First-principles data

bcc lithium (started as I-43d) was studied in LDA (remark: doubtful: it includes the strain energy of another functional's geometry), where its energy relative to the body-centred cubic (bcc) structure equals 0.55 meV per atom.

Within WC, bcc sodium (started as I-43d) (remark: doubtful: it includes the strain energy of another functional's geometry) is found to have an energy relative to the body-centred cubic (bcc) structure of 0.07 meV per atom.